Computed values

We ran DFT (PBE) on Ca1 Ga2 N4 Si1 (Pmn2$_1$) and found that its average volume per atom is 12.2 Å³ per atom.
We ran r2SCAN meta-GGA on Co1 Mn1 Pt1 (P4/nmm) and found that its average volume per atom is 13.5 Å³ per atom.